Simulation summary

short-circuited MoN(0001)/ZnO(0001)/MoN(0001) capacitor with a wurtzite film and N-terminated electrodes, 8 cation planes thick, NiAs-type MoN strained to fit the film, abrupt single-domain model; r2SCAN+rVV10 (remark: not checked against measurements); lower principal strain of the electrode to fit the film (positive if tensile) -2.0 %; higher principal strain of the electrode to fit the film (positive if tensile) -2.0 %
wurtzite-phase ZnO(0001) film with top and bottom MoSi₂(110) electrodes shorted together, 8 cation planes thick, tetragonal MoSi2 strained to fit the film, abrupt single-domain model; r2SCAN+rVV10 (remark: not checked against measurements); lower principal strain of the electrode to fit the film (positive if tensile) -5.6 %; higher principal strain of the electrode to fit the film (positive if tensile) -5.3 %